DFT results

freestanding (100)-oriented tetragonal Hf$_{0.5}$Zr$_{0.5}$O$_{2}$ (P42/nmc) thin film with a thickness of 8 cation layers, indexed using lattice parameters 3.6, 3.6 and 5.2 Å, Hf planes alternating with Zr planes, 3 exchange(s) of type O → 2 F per 37 Å² on each of the two surfaces; r2SCAN on r2SCAN+rVV10 geometries (remark: not checked against measurements; the bare film is only metastable; it may have no barrier to the lower form; only metastable); ΔE per O → 2 F exchange vs. the bare slab (HF in, H$_{2}$O out, negative if favorable): -2.024 eV
BAs (F-43m), interstitial Li at the B core of the 30° Shockley partial, Burgers vector 1/6⟨112⟩, line along ⟨110⟩, glide plane (111), core structure: glide set, with its core atoms paired along the line, one defect per 13.5 Å of line; r2SCAN meta-GGA (remark: this method missed its lab check in Si; includes the potential of a charged line, which depends on the cell); segregation energy to the dislocation with E$_{F}$ at VBM + 0.11 eV, sign chosen so that positive means attraction: 1.02 eV; segregation energy to the dislocation with E$_{F}$ at VBM + 0.7 eV, sign chosen so that positive means attraction: 1.02 eV
Cl-decorated V_O near the interface between the (001) face of monoclinic HfO$_{2}$ and amorphous SiO$_{2}$, 0.7 Å from interface 1 in m-HfO$_{2}$; r2SCAN meta-GGA (remark: one site in one model; not checked against measurements); dissociation energy for release of a free Cl atom, defect charge q = 0 in both initial and final states: 2.47 eV; binding energy (positive if bound) relative to a free Cl atom (Fermi level at the CBM of monoclinic HfO2): 2.47 eV
amorphous In-Ga oxide (In:Ga = 1:1), O atom (bonded to 1 In and 2 Ga; 2.74 Å from the defect) at interstitial H (charge -1; as a hydroxyl; nearest metals Ga at 2.4 Å, In at 2.5 Å, In at 2.6 Å, Ga at 2.6 Å and Ga at 2.8 Å); r2SCAN meta-GGA (remark: not checked against measurements; a learned potential made the glass; it may ionize in a larger cell; metals trap two of the electrons, and in HSE06 such forms are almost never as stable as charge +1; includes a lasting rearrangement of the glass; without the cell's charged background, about 0.2 eV higher per unit of positive charge; with the core hole its sign may differ); initial-state chemical shift of the O 1s binding energy from its mean in the defect-free film: -0.62 eV; ΔE$_{B}$(O 1s, initial state) with respect to the same site in the defect-free cell: -0.37 eV
breakup of surface-bound CH$_{3}$OH into adsorbed CH$_{3}$ and OH fragments on the (110) face of molybdenum already carrying 2.7 CH$_{2}$CHCH$_{2}$ per square nanometer, lateral cell area: 1.12 nm²; harmonic transition-state theory on rev-vdW-DF2 (remark: this method missed its lab check on clean surfaces' barriers; any barrier to entering the layer is left out; only an estimate, as no saddle converged); decadic logarithm of the reactive sticking coefficient at 300 °C in the absence of blocking by the layer: -3.8
HfCp(NMe2)3 adsorbed on θ-TaN(0001), with a full layer of NH in the places of the next N, molecularly adsorbed at 1.12 per nm²; r2SCAN+rVV10 (remark: an idealized termination); net QTAIM charge of the adsorbate: 0.00 e; ΔΦ$_{ads}$: -0.02 eV
tetragonal SrTiO$_{3}$, chromium at the titanium position, charge 0, spin 1, about C1 symmetry, nucleus: Ti with 6 O at 1.87 to 2.06 Å, 3.86 Å from the atom with the most spin, mean of 2 alike; HSE06 hybrid DFT (remark: not checked against measurements; some of the distortion may be the host's own); nuclear quadrupole coupling constant C$_{Q}$ of ⁴⁷Ti: 3.94 MHz; η$_{Q}$: 0.38
O-precovered Ru(10$\bar{1}$5) (14.8 O per nm²) with adsorbed CC(O)O, lateral cell area: 1.35 nm²; r2SCAN+rVV10//rev-vdW-DF2 (remark: the same calculation in rev-vdW-DF2 missed its lab check on clean surfaces; the layer rearranges into a higher form than its reference, and a lower one may exist; the search may have missed a lower arrangement of the layer); formation energy w.r.t. CH$_{4}$(g) + H$_{2}$O(g) + H$_{2}$(g): 5.83 eV; change in adsorption energy relative to the clean surface (positive = weaker binding): 3.90 eV